We ran r2SCAN+U on Sr2NiPtO6 (C2/m) and found that its local magnetic moment on Ni is 1.72 μB and its local magnetic moment on Pt is 0.64 μB.
When CaScB4 (P6/mmm) is calculated with r²SCAN, the average interband ε₂ between 800 and 2500 nm is 13.
When Cr₂Ni₃Rh₄ (C2/m) is calculated with r²SCAN, the local magnetic moment on Cr is 2.66 μB.
When Ba₂TiTaS₆ (R3̄m) is calculated with r2SCAN + SOC, the valence-band spin splitting is 0.00 meV, the VB spin-splitting coefficient α is 0.00 eV Å, the CB split-off energy is 0.14 eV, the conduction-band spin splitting Δc is 0.00 meV and the conduction-band spin-splitting coefficient α is 0.00 eV Å.
We ran HSE on VOF2 (Cc) and found that its maximum absolute local magnetic moment on V (atomic-sphere integration) is 0.79 μB and its maximum absolute local magnetic moment on O (atomic-sphere integration) is 0.13 μB.
When Sc₂Ru₅GeSi₂ (P4/mbm) is calculated with r²SCAN, the 450 nm reflectance is 50 %, the 550 nm reflectance is 44 %, the 633 nm reflectance is 44 % and the 650 nm reflectance is 43 %.
We ran r2SCAN+rVV10 on NpTe₃ (Cmcm) and found that its magnetization M is 0.00 μB per atom.
When AgBiGe₂S₆ (C2/c) is calculated with r²SCAN, the average Ag Bader charge is 0.50 e, the average Bi Bader charge is 1.42 e, the average Ge Bader charge is 1.42 e and the average S Bader charge is -0.79 e.
We ran r2SCAN+U shifted to the HSE06 gap on Sc₃VO₆ (R3̄) and found that its E_onset (direct absorption, α = 1/μm) is 3.12 eV, its calculated absorption onset relative to the band gap is 0.19 eV, its E_onset (direct absorption, α = 10/μm) is 5.48 eV, its direct absorption coefficient at 589 nm is 0.00 per μm and its ideal PCE at 0.5 μm absorber thickness (direct transitions only) is 2.5 %.
When C32H28N10O4S2 (P-1) is calculated with r2SCAN+rVV10, the volume is 9.8 Å3/atom.
When FrLiCmO₃ (Cmcm) is calculated with r²SCAN, the E_f is -2.34 eV/atom.
We ran r2SCAN+rVV10 on ordered K₀.₅Li₀.₅Br (Cmcm) and found that its energy above the convex hull is 9 meV atom⁻¹, its cohesive energy Ec is 3.23 eV/atom and its density is 2.99 g cm⁻³.
When LaGaSb₂ (P6/mmm) is calculated with r2SCAN+rVV10, the E_f is -0.83 eV/atom.
We ran r2SCAN+rVV10 on AuSbCl6 (P-1) and found that its effective hole mass 7° away from the [11̄0] direction is 0.73 mₑ, its effective hole mass 14° away from the [111̄] direction is 3.9 mₑ and its effective mass of holes at 7° to the c-axis is 7.2 mₑ.
We ran r2SCAN+rVV10 on K₂TlLaBr₆ (R3) and found that its calculated Eg^dir is 3.90 eV and its calculated band gap including spin-orbit coupling is 3.77 eV.
We ran HSE on K₄ZnAs₂ (R3̄m) and found that its calculated Eg^dir is 1.49 eV and its calculated band gap including spin-orbit coupling is 1.42 eV.